Calculations on MnNa<sub>5</sub>O<sub>5</sub> (space group C2/c) (FM) with DFT-PBEsol yield a maximum atom-resolved spin moment of 1.793 Bohr magnetons.